Computed values

Ba4PbSn3O12 [Im-3m], neutral tin vacancy defect (VSn), 40 atoms per supercell, pure elements as reference by r²SCAN+SOC (remark: doubtful: it includes the strain energy of another functional's geometry) => defect formation enthalpy ΔHf 11.83 eV
Cu2ZnGeS3Te [Cm], neutral Zn-on-Te antisite, 32-atom cell, from the pure elements by DFT-PBEsol => defect formation enthalpy ΔHf 1.53 eV
InGa4NAs4 [Cm], neutral indium-on-gallium antisite (InGa) (site 1 of 4), 30 atoms per supercell, pure elements as reference by DFT-PBEsol => defect formation enthalpy ΔHf 0.55 eV
Fe5GaP [P4/mmm], neutral gallium-on-phosphorus antisite (GaP), 28 atoms per supercell, pure elements as reference by MACE-MPA-0 (machine-learned potential) => defect formation enthalpy ΔHf 2.00 eV
Pd12GaSb3 [P4/mmm], neutral Pd-on-Sb antisite (site 2 of 2), 32-atom cell, from the pure elements by PET-OMAD-S (machine-learned potential) => defect formation enthalpy ΔHf 1.28 eV
La2AlGe2 [P4/mbm], neutral Al-on-Ge antisite, 30-atom cell, from the pure elements by DFT-r2SCAN => defect formation enthalpy ΔHf 0.62 eV
Zn2Ga2Al3 [P-1], neutral aluminum vacancy defect (VAl) (next to 6 Al, 2 Ga and 4 Zn), 28 atoms per supercell, pure elements as reference by DFT-HSE06 (remark: doubtful: it includes the strain energy of another functional's geometry) => defect formation enthalpy ΔHf 0.21 eV
UFe4Al8 [C2/m], neutral Al vacancy (12-fold site), 26-atom cell, from the pure elements by mBEEF (remark: doubtful: it includes the strain energy of another functional's geometry) => defect formation enthalpy ΔHf 2.27 eV
Sn3Ge4 [P-1], neutral native tin interstitial (Sn_i), 28-atom cell, Ge-rich growth conditions by DFT-PBEsol => defect formation enthalpy ΔHf 1.99 eV
CuMn2Se4 [Fd-3m], neutral manganese-on-copper antisite (MnCu), 28 atoms per supercell, pure elements as reference by GAM (remark: doubtful: it includes the strain energy of another functional's geometry) => defect formation enthalpy ΔHf -0.58 eV
AcMoGeO6 [P312], neutral interstitial hydrogen atom (H_i), 27 atoms per supercell, pure elements as reference by DFT-PBEsol => defect formation enthalpy ΔHf 0.24 eV
Ge2BiSb3Te8 [Cm], neutral native antimony interstitial (Sb_i), 42 atoms per supercell, pure elements as reference by DFT (LDA) (remark: doubtful: it includes the strain energy of another functional's geometry) => defect formation enthalpy ΔHf 1.28 eV
NiCu2Zn3 [P-3m1], neutral zinc vacancy defect (VZn) (next to 5 Cu and 3 Ni), 36 atoms per supercell, pure elements as reference by DFT-r2SCAN (remark: doubtful) => defect formation enthalpy ΔHf 1.61 eV
V2RhPt [Cmmm], neutral platinum-on-rhodium antisite (Pt_Rh), 32 atoms per supercell, pure elements as reference by DFT-PBEsol => defect formation enthalpy ΔHf -0.46 eV
Ti2WCu [P4/mmm], neutral copper vacancy defect (VCu), 32 atoms per supercell, pure elements as reference by DFT-PBEsol => defect formation enthalpy ΔHf 1.54 eV
CaZn4Si3 [P4/mmm], neutral Si interstitial, 32-atom cell, from the pure elements by DFT-r2SCAN => defect formation enthalpy ΔHf 2.86 eV
MgCo [Fd-3m], neutral magnesium vacancy defect (VMg), 24-atom cell, Co-rich growth conditions by DFT (LDA) (remark: doubtful: it includes the strain energy of another functional's geometry) => defect formation enthalpy ΔHf 2.48 eV
CsCrTe2 [R3m], neutral chromium vacancy defect (VCr), 28 atoms per supercell, pure elements as reference by DFT (LDA) (remark: doubtful: it includes the strain energy of another functional's geometry) => defect formation enthalpy ΔHf 1.58 eV
InGa2AlP4 [P3m1], neutral phosphorus-on-aluminum antisite (PAl), 32 atoms per supercell, pure elements as reference by DFT-r2SCAN => defect formation enthalpy ΔHf 3.24 eV
La8Ga2Si [P-1], neutral Ga interstitial, 33-atom cell, from the pure elements by PET-OMat-S (machine-learned potential) => defect formation enthalpy ΔHf -0.94 eV
Cr4InAlC2 [P-6m2], neutral chromium vacancy defect (VCr) (site 2 of 2), 32 atoms per supercell, pure elements as reference by DFT-PBEsol (remark: doubtful) => defect formation enthalpy ΔHf 1.42 eV
Pd2Au [I4/mmm], neutral interstitial boron atom (B_i), 27-atom cell, Pd-rich growth conditions by DFT (LDA) (remark: doubtful: it includes the strain energy of another functional's geometry) => defect formation enthalpy ΔHf -1.38 eV
TiTaNbCo9 [P4mm], neutral cobalt vacancy defect (VCo) (next to 8 Co and 4 Nb), 48 atoms per supercell, pure elements as reference by PET-OMat-S (machine-learned potential) => defect formation enthalpy ΔHf 1.66 eV
In5N3P2 [R3m], neutral phosphorus vacancy defect (VP) (site 1 of 2), 30 atoms per supercell, pure elements as reference by vdW-DF-cx (remark: doubtful: it includes the strain energy of another functional's geometry) => defect formation enthalpy ΔHf 0.42 eV